Simulation summary

We ran rigid-ion Morse (force field) on Ba2ZrSnO6 in P4/mmm (-2% uniaxial strain along [110]) and found that its E(ε) − E(0) is 5.219 meV atom⁻¹ and its axial stress under uniaxial loading (tensile positive) is -5.981 GPa.
When monoclinic Zr2Se3Te in Cm ((100)-plane biaxial strain: -1%) is calculated with PBE+D3(BJ), the E(ε) − E(0) is 1.838 meV atom⁻¹ and the mean in-plane stress σ∥ (positive = tensile) is -1.103 GPa.
We ran SevenNet-0 (machine-learned potential) on cubic NbTaMo2 in Fm-3m ((001)-plane biaxial strain: -3%) and found that its E(ε) − E(0) is 19.94 meV atom⁻¹ and its mean in-plane stress σ∥ (positive = tensile) is -6.123 GPa.
When WMo5 in P4/mmm (-2.4% uniaxial strain along [001]) is calculated with EAM (force field), the E(ε) − E(0) is 10.78 meV atom⁻¹ and the axial stress under uniaxial loading (tensile positive) is -9.022 GPa.
We ran DFT (PBEsol) on YScNb2O8 in P2 (+1.5% biaxial strain in the (001) plane, other dimensions held) (remark: doubtful) and found that its E(ε) − E(0) is 2.921 meV atom⁻¹.
When rhombohedral Al2AsSb in R3m (+1.5% equibiaxial strain in (0001), other strain components zero) is calculated with PBE+D3(BJ), the E(ε) − E(0) is 4.922 meV atom⁻¹ and the mean in-plane stress σ∥ (positive = tensile) is 2.108 GPa.
When tetragonal BaSrCa2Ti4O12 in I4/mmm ((001)-plane biaxial strain: +1%) is calculated with rigid-ion Morse (force field), the E(ε) − E(0) is 1.930 meV atom⁻¹ and the mean in-plane stress σ∥ (positive = tensile) is 2.548 GPa.
We ran PET-MAD-S 1.6+D3(BJ) (machine-learned potential) on monoclinic ZrPtS4 in P2/m (uniaxial ε_[010] = +3%, ε⊥ = 0) and found that its E(ε) − E(0) is 9.015 meV atom⁻¹ and its axial stress under uniaxial loading (tensile positive) is 4.558 GPa.
When trigonal Ga8Se7S in P3m1 ((0001)-plane biaxial strain: -3.6%) is calculated with SevenNet-0+D3(BJ) (machine-learned potential), the E(ε) − E(0) is 20.81 meV atom⁻¹ and the mean in-plane stress σ∥ (positive = tensile) is -4.117 GPa.
When orthorhombic Sn4S3Se in Cmmm ((001)-plane biaxial strain: +1.5%) is calculated with DFT-LDA, the E(ε) − E(0) is 3.866 meV atom⁻¹ and the mean in-plane stress σ∥ (positive = tensile) is 1.704 GPa.
When orthorhombic gallium tantalate (GaTaO4) in Cmc2_1 ((010)-plane biaxial strain: +1%) is calculated with DFT (PBE), the E(ε) − E(0) is 1.216 meV atom⁻¹ and the mean in-plane stress σ∥ (positive = tensile) is 1.685 GPa.
We ran PBE+D3 on zinc blende boron phosphide (-2% uniaxial strain parallel to [110]) (remark: doubtful) and found that its E(ε) − E(0) is 5.781 meV atom⁻¹ and its axial stress under uniaxial loading (tensile positive) is -8.134 GPa.
We ran GFN1-xTB (tight binding) on monoclinic Si3C2Ge in Cm (+1.5% equibiaxial strain in (001), other strain components zero) and found that its E(ε) − E(0) is 6.609 meV atom⁻¹ and its mean in-plane stress σ∥ (positive = tensile) is 4.701 GPa.
We ran DFT (PBEsol) on pyrochlore ytterbium titanate ((001)-plane biaxial strain: +3%) (remark: 4f levels left out) and found that its E(ε) − E(0) is 23.86 meV atom⁻¹ and its mean in-plane stress σ∥ (positive = tensile) is 11.28 GPa.
We ran DFT (PBE) on a sheet of Sb4SeTe5 (+0.5% biaxial strain in its plane) and found that its E(ε) − E(0) is 0.332 meV atom⁻¹ and its avg. in-plane σ2D (tension > 0) is 0.368 N/m.
When trigonal CdZnO2 in P3m1 (sheared by +1.5% between the [0001] and [1-100] axes) is calculated with MACE-MPA-0 (machine-learned potential), the E(ε) − E(0) is 0.184 meV atom⁻¹ and the shear stress component is 0.269 GPa.
When BaSrZrTiO6 in F-43m (+1% biaxial strain in the (001) plane) is calculated with r2SCAN meta-GGA, the E(ε) − E(0) is 2.746 meV atom⁻¹ and the mean in-plane stress σ∥ (positive = tensile) is 3.504 GPa.
We ran PET-MAD-S 1.6 (machine-learned potential) on orthorhombic Sc3RuC4 in Immm ((001)-plane biaxial strain: -3%) and found that its E(ε) − E(0) is 24.07 meV atom⁻¹ and its mean in-plane stress σ∥ (positive = tensile) is -11.85 GPa.
When orthorhombic Al3NP2 in C222 (uniaxial ε_[100] = +2%, ε⊥ = 0) is calculated with DFT (PBEsol), the E(ε) − E(0) is 3.317 meV atom⁻¹ and the axial stress under uniaxial loading (tensile positive) is 3.285 GPa.
We ran PET-MAD-S 1.6+D3(BJ) (machine-learned potential) on rhombohedral Na5Cl4Br in R-3m (+2.4% equibiaxial strain in (0001), other strain components zero) and found that its E(ε) − E(0) is 4.905 meV atom⁻¹ and its mean in-plane stress σ∥ (positive = tensile) is 1.401 GPa.
We ran DFT (PBE) on rhombohedral ZrSiC2 in R3m ((0001)-plane biaxial strain: +3%) and found that its E(ε) − E(0) is 21.32 meV atom⁻¹ and its mean in-plane stress σ∥ (positive = tensile) is 8.070 GPa.
We ran SevenNet-0 (machine-learned potential) on monoclinic Nb2CrSe4 in C2/m (uniaxial ε_[100] = +2%, ε⊥ = 0) and found that its E(ε) − E(0) is 2.530 meV atom⁻¹ and its axial stress under uniaxial loading (tensile positive) is 2.137 GPa.
We ran GFN1-xTB (tight binding) on In3Ga2AlN6 in P3m1 (-3% uniaxial strain along [11-20]) and found that its E(ε) − E(0) is 4.330 meV atom⁻¹ and its axial stress under uniaxial loading (tensile positive) is -3.124 GPa.
When trigonal SnGe3 in P3m1 (sheared by +4.5% between the [1-100] and [11-20] axes) is calculated with DFT-LDA, the E(ε) − E(0) is 6.184 meV atom⁻¹ and the shear stress component is 1.759 GPa.
When Li2PNO2 in Cmc21 (+3% biaxial strain in the (010) plane) is calculated with SevenNet-0 (machine-learned potential), the E(ε) − E(0) is 9.469 meV atom⁻¹ and the mean in-plane stress σ∥ (positive = tensile) is 4.937 GPa.
When trigonal Pb3S2Se in P-3m1 (-0.75% uniaxial strain parallel to [11-20]) is calculated with MACE-MPA-0 (machine-learned potential), the E(ε) − E(0) is 0.242 meV atom⁻¹ and the axial stress under uniaxial loading (tensile positive) is -0.364 GPa.
We ran PET-OMAD-S (machine-learned potential) on tetragonal HfZrTi2O8 in P-4m2 ((110)-plane biaxial strain: -0.8%) and found that its E(ε) − E(0) is 0.998 meV atom⁻¹ and its mean in-plane stress σ∥ (positive = tensile) is -1.552 GPa.
When trigonal Ge7Si in P3m1 ((0001)-plane biaxial strain: +2%) is calculated with GFN1-xTB (tight binding), the E(ε) − E(0) is 8.230 meV atom⁻¹ and the mean in-plane stress σ∥ (positive = tensile) is 2.648 GPa.
When cubic aluminum nitride (AlN) in Fm-3m ((111)-plane biaxial strain: +0.8%) is calculated with MEAM (force field), the E(ε) − E(0) is 2.336 meV atom⁻¹ and the mean in-plane stress σ∥ (positive = tensile) is 5.351 GPa.
We ran MACE-MPA-0 (machine-learned potential) on m-Ni4B3 ((001)-plane biaxial strain: +2%) and found that its E(ε) − E(0) is 8.123 meV atom⁻¹ and its mean in-plane stress σ∥ (positive = tensile) is 7.383 GPa.
When hexagonal FeCo7 in P-6m2 ((0001)-plane biaxial strain: -0.8%) is calculated with SevenNet-l3i5 (machine-learned potential), the E(ε) − E(0) is 1.070 meV atom⁻¹ and the mean in-plane stress σ∥ (positive = tensile) is -1.933 GPa.
When trigonal In3Ga5Te3Se5 in P3m1 ((0001)-plane biaxial strain: +3%) is calculated with PBE+D3(BJ), the E(ε) − E(0) is 10.88 meV atom⁻¹ and the mean in-plane stress σ∥ (positive = tensile) is 2.101 GPa.